First-principles data

With r2SCAN meta-GGA, we obtain for a Zn atom (bonded to 4 O; 3.39 Å from the defect) at an O vacancy (charge 0; the missing O was bonded to 4 Zn; nearest metals Zn at 1.6 Å, Zn at 1.7 Å, Zn at 1.8 Å, Zn at 1.9 Å and Zn at 2.7 Å) in amorphous In-Ga-Zn oxide (In:Ga:Zn = 1:3:6) (remark: such values missed their lab check; a learned potential made the glass) a quadrupole coupling C_Q of ⁶⁷Zn of 22.1 MHz and a field-gradient asymmetry η of 0.69.

With HSE06 on r²SCAN geometries, we obtain for a Zn atom (bonded to 5 O; 3.07 Å from the defect) at interstitial H (charge +1; as a hydroxyl; nearest metals Zn at 2.3 Å, In at 2.5 Å, Zn at 2.6 Å, Ga at 2.6 Å and Zn at 2.8 Å) in non-crystalline InGaZnO4 (remark: such values missed their lab check; a learned potential made the glass; the sign means little, as η is near 1) a quadrupole coupling C_Q of ⁶⁷Zn of -17.5 MHz.

Calculations on a Zn atom (bonded to 4 O; 2.33 Å from the defect) at interstitial H (charge -1; as a hydroxyl; nearest metals Zn at 2.3 Å, In at 2.6 Å, In at 2.8 Å, Zn at 2.9 Å and In at 2.9 Å) in amorphous In-Ga-Zn oxide (In:Ga:Zn = 5:1:6) with HSE06 on r²SCAN geometries (remark: such values missed their lab check; a learned potential made the glass; it may ionize in a larger cell; metals trap two of the electrons, and in HSE06 such forms are almost never as stable as charge +1) yield a quadrupole coupling C_Q of ⁶⁷Zn of -17.3 MHz.

Calculations on a Zn atom (bonded to 4 O; 2.77 Å from the defect) at interstitial H (charge -1; as a hydroxyl; nearest metals Zn at 2.3 Å, Zn at 2.4 Å, In at 2.7 Å, Zn at 2.7 Å and Zn at 2.8 Å) in a-InZnO (In:Zn = 1:3) with r2SCAN meta-GGA (remark: such values missed their lab check; a learned potential made the glass; it may ionize in a larger cell; metals trap two of the electrons, and in HSE06 such forms are almost never as stable as charge +1) yield a quadrupole coupling C_Q of ⁶⁷Zn of 26.9 MHz and a field-gradient asymmetry η of 0.61.

With HSE06 on r²SCAN geometries, we obtain for a Zn atom (bonded to 4 O at 1.88 to 2.08 Å) (the 3rd highest in coupling of 3 such) in amorphous In-Ga-Zn-O (In:Ga:Zn = 1:1:4) (defect-free quenched configuration #2) (remark: such values missed their lab check; a learned potential made the glass) a quadrupole coupling C_Q of ⁶⁷Zn of -24.4 MHz.

With LAK on r²SCAN geometries, we obtain for a Zn atom (bonded to 5 O; 2.91 Å from the defect) at an O vacancy (charge 0; the missing O was bonded to 2 In, 1 Ga and 1 Zn; nearest metals Ga at 1.7 Å, In at 2.1 Å, In at 2.4 Å, Zn at 2.7 Å and Zn at 2.9 Å) in amorphous In-Ga-Zn-O (In:Ga:Zn = 2:1:3) (remark: such values missed their lab check; a learned potential made the glass; it may ionize in a larger cell) a quadrupole coupling C_Q of ⁶⁷Zn of 20.3 MHz.

With HSE06 on r²SCAN geometries, we obtain for a Zn atom (bonded to 4 O; 2.31 Å from the defect) at interstitial H (charge -1; as a hydroxyl; nearest metals Zn at 2.3 Å, Ga at 2.5 Å, In at 2.5 Å, Zn at 2.7 Å and Ga at 2.8 Å) in amorphous In-Ga-Zn oxide (In:Ga:Zn = 4:1:1) (remark: such values missed their lab check; a learned potential made the glass; it may ionize in a larger cell; metals trap two of the electrons, and in HSE06 such forms are almost never as stable as charge +1) a quadrupole coupling C_Q of ⁶⁷Zn of 21.8 MHz.

Calculations on a Zn atom (bonded to 4 O at 1.92 to 2.13 Å) in amorphous In-Zn oxide (In:Zn = 1:5) (defect-free, quenched sample 1) with r²SCAN with semicore states (remark: such values missed their lab check; a learned potential made the glass) yield a quadrupole coupling C_Q of ⁶⁷Zn of 31.0 MHz.

Calculations on a Zn atom (bonded to 4 O at 1.92 to 2.16 Å) in a-GaZnO (Ga:Zn = 1:1) (defect-free quenched configuration #1) with r2SCAN meta-GGA (remark: such values missed their lab check; a learned potential made the glass) yield a quadrupole coupling C_Q of ⁶⁷Zn of 26.1 MHz and a field-gradient asymmetry η of 0.43.

Calculations on a Zn atom (bonded to 4 O; 2.69 Å from the defect) at interstitial H (charge +1; as a hydroxyl; nearest metals Ga at 2.4 Å, Zn at 2.5 Å, In at 2.5 Å, Zn at 2.7 Å and In at 2.7 Å) in amorphous In-Ga-Zn-O (In:Ga:Zn = 4:2:3) with r2SCAN meta-GGA (remark: such values missed their lab check; a learned potential made the glass) yield a quadrupole coupling C_Q of ⁶⁷Zn of 25.9 MHz and a field-gradient asymmetry η of 0.80.

Calculations on a Zn atom (bonded to 4 O; 2.85 Å from the defect) at an O vacancy holding one H (charge +1; as H on metal; the missing O was bonded to 1 Ga and 2 Zn; nearest metals Ga at 1.9 Å, Zn at 2.0 Å, Zn at 2.8 Å, Zn at 3.0 Å and Zn at 3.3 Å) in amorphous In-Ga-Zn-O (In:Ga:Zn = 2:1:1) with LAK on r²SCAN geometries (remark: such values missed their lab check; a learned potential made the glass) yield a quadrupole coupling C_Q of ⁶⁷Zn of 20.3 MHz.

With LAK on r²SCAN geometries, we obtain for a Zn atom (bonded to 4 O; 2.46 Å from the defect) at an O vacancy (charge 0; the missing O was bonded to 2 Ga and 1 Zn; nearest metals Ga at 1.6 Å, Ga at 1.8 Å, Zn at 2.5 Å, Ga at 3.0 Å and Ga at 3.3 Å) in a-GaZnO (Ga:Zn = 5:1) (remark: such values missed their lab check; a learned potential made the glass) a quadrupole coupling C_Q of ⁶⁷Zn of 26.0 MHz.

With r2SCAN meta-GGA, we obtain for a Zn atom (bonded to 4 O; 3.57 Å from the defect) at interstitial H (charge -1; as a hydroxyl; nearest metals Zn at 2.4 Å, Zn at 2.5 Å, In at 2.7 Å, Zn at 2.8 Å and Zn at 3.3 Å) in amorphous In-Ga-Zn-O (In:Ga:Zn = 1:1:2) (remark: such values missed their lab check; a learned potential made the glass; metals trap two of the electrons, and in HSE06 such forms are almost never as stable as charge +1; includes a lasting rearrangement of the glass) a quadrupole coupling C_Q of ⁶⁷Zn of 17.8 MHz and a field-gradient asymmetry η of 0.60.

With LAK on r²SCAN geometries, we obtain for a Zn atom (bonded to 5 O at 1.90 to 2.29 Å) in amorphous In-Ga-Zn-O (In:Ga:Zn = 2:1:2) (defect-free quenched configuration #4) (remark: such values missed their lab check; a learned potential made the glass) a quadrupole coupling C_Q of ⁶⁷Zn of 15.3 MHz.

Calculations on a Zn atom (bonded to 4 O; 3.40 Å from the defect) at an O vacancy (charge 0; the missing O was bonded to 3 In and 1 Zn; nearest metals In at 2.0 Å, In at 2.4 Å, Zn at 2.6 Å, In at 2.8 Å and Zn at 3.4 Å) in amorphous In-Zn oxide (In:Zn = 1:1) with HSE06 on r²SCAN geometries (remark: such values missed their lab check; a learned potential made the glass) yield a quadrupole coupling C_Q of ⁶⁷Zn of -16.6 MHz.

Calculations on a Zn atom (bonded to 5 O at 1.93 to 2.38 Å) in amorphous In-Ga-Zn-O (In:Ga:Zn = 1:3:2) (defect-free quenched configuration #3) with r2SCAN meta-GGA (remark: such values missed their lab check; a learned potential made the glass) yield a quadrupole coupling C_Q of ⁶⁷Zn of 16.9 MHz and a field-gradient asymmetry η of 0.17.

With HSE06 on r²SCAN geometries, we obtain for a Zn atom (bonded to 4 O at 1.93 to 2.04 Å) in amorphous Ga-Zn oxide (Ga:Zn = 1:5) (defect-free, quenched sample 1) (remark: such values missed their lab check; a learned potential made the glass) a quadrupole coupling C_Q of ⁶⁷Zn of 21.0 MHz.

Calculations on a Zn atom (bonded to 4 O; 2.78 Å from the defect) at an O vacancy holding one H (charge -1; as H on metal; the missing O was bonded to 2 Ga and 2 Zn; nearest metals Ga at 1.8 Å, Zn at 2.6 Å, Zn at 2.8 Å, Zn at 3.3 Å and Zn at 3.4 Å) in a-GaZnO (Ga:Zn = 1:2) with LAK on r²SCAN geometries (remark: such values missed their lab check; a learned potential made the glass; metals trap two of the electrons, and in HSE06 such forms are almost never as stable as charge +1; includes a lasting rearrangement of the glass) yield a quadrupole coupling C_Q of ⁶⁷Zn of 29.6 MHz.

Calculations on a Zn atom (neighbours O at 1.83, 1.84 and 2.04 Å; nearest metal In at 2.90 Å; 2.4 Å from the defect) at an O vacancy (charge +2; the missing O was bonded to 1 Ga and 2 Zn; nearest metals Zn at 2.4 Å, Zn at 2.5 Å, Ga at 2.7 Å, In at 2.9 Å and Ga at 3.4 Å) in amorphous In-Ga-Zn-O (In:Ga:Zn = 5:1:3) with r2SCAN meta-GGA (remark: such values missed their lab check; a learned potential made the glass; the sign means little, as η is near 1) yield a quadrupole coupling C_Q of ⁶⁷Zn of 46.1 MHz and a field-gradient asymmetry η of 1.

Calculations on a Zn atom (bonded to 4 O; 3.45 Å from the defect) at an O vacancy (charge 0; the missing O was bonded to 2 In and 2 Zn; nearest metals In at 1.7 Å, Zn at 2.2 Å, In at 2.4 Å, Zn at 2.6 Å and Zn at 3.3 Å) in amorphous In-Zn oxide (In:Zn = 2:1) with HSE06 on r²SCAN geometries (remark: such values missed their lab check; a learned potential made the glass) yield a quadrupole coupling C_Q of ⁶⁷Zn of 33.2 MHz.

With r²SCAN with semicore states, we obtain for a Zn atom (bonded to 5 O at 1.98 to 2.18 Å) in amorphous In-Ga-Zn-O (In:Ga:Zn = 2:2:1) (defect-free quenched configuration #8) (remark: such values missed their lab check; a learned potential made the glass) a quadrupole coupling C_Q of ⁶⁷Zn of -22.5 MHz.

With r2SCAN meta-GGA, we obtain for a Zn atom (bonded to 4 O; 3.70 Å from the defect) at an O vacancy (charge +2; the missing O was bonded to 1 In, 1 Ga and 2 Zn; nearest metals Ga at 1.9 Å, In at 2.4 Å, Zn at 2.4 Å, Zn at 2.9 Å and Zn at 3.0 Å) in amorphous In-Ga-Zn-O (In:Ga:Zn = 3:1:2) (remark: such values missed their lab check; a learned potential made the glass; includes a lasting rearrangement of the glass) a quadrupole coupling C_Q of ⁶⁷Zn of 17.0 MHz and a field-gradient asymmetry η of 0.62.

With HSE06 on r²SCAN geometries, we obtain for a Zn atom (with a share of the trapped electrons; neighbours O at 2.00, 2.02 and 2.14 Å; nearest metal Ga at 2.45 Å; 2.73 Å from the defect) at interstitial H (charge -1; as a hydroxyl; nearest metals Ga at 2.5 Å, Ga at 2.6 Å, Ga at 2.6 Å, Ga at 2.6 Å and In at 2.6 Å) in amorphous In-Ga-Zn-O (In:Ga:Zn = 1:2:1) (remark: such values missed their lab check; a learned potential made the glass; metals trap two of the electrons, and in HSE06 such forms are almost never as stable as charge +1) a quadrupole coupling C_Q of ⁶⁷Zn of -26.9 MHz and a field-gradient asymmetry η of 0.80.

With LAK on r²SCAN geometries, we obtain for a Zn atom (bonded to 4 O; 3.57 Å from the defect) at interstitial H (charge +1; as a hydroxyl; nearest metals In at 2.5 Å, In at 2.7 Å, In at 2.7 Å, In at 2.9 Å and Ga at 2.9 Å) in amorphous In-Ga-Zn oxide (In:Ga:Zn = 3:2:1) (remark: such values missed their lab check; a learned potential made the glass) a quadrupole coupling C_Q of ⁶⁷Zn of 21.5 MHz.